Calculated properties

Mo atom occupying an Nb site in amorphous Ni60Nb40, mean over sites / PBEsol on r²SCAN geometries (remark: not checked against measurements; a learned potential made the glass; some hops differ from the host atom's; only 2 sites gave a value; sites were chosen for an easy hop of the host's atom) / E_bind to an adjacent Nb vacancy (> 0 for attraction) -0.17 eV
W atom occupying an Nb site in amorphous NbN, mean over sites / PBEsol on r²SCAN geometries (remark: not checked against measurements; a learned potential made the glass; sites were chosen for an easy hop of the host's atom) / E_bind to an adjacent Nb vacancy (> 0 for attraction) -0.05 eV